DFT results

* Mn₃Pt₇ (Cmmm): r²SCAN atomic volume 14.9 Å³/atom
* Bi₂Sn₂Te₂S₃ (P3̄m1): r2SCAN+rVV10 atomic volume 28.4 Å³/atom
* ThCu₂Ge₂ (I4/mmm): r²SCAN atomic volume 17.5 Å³/atom
* Sr₂Ca(PO₄)₂ (R3̄m): r²SCAN atomic volume 12.4 Å³/atom